Computed values

Al₂SSe₂ [Cm, #8] by HSE06+D3(BJ) → calculated energy gap 1.94 eV
AgMg₆Sn [P4/mmm, #123] by rMS-RPBEl → calculated energy gap 0.00 eV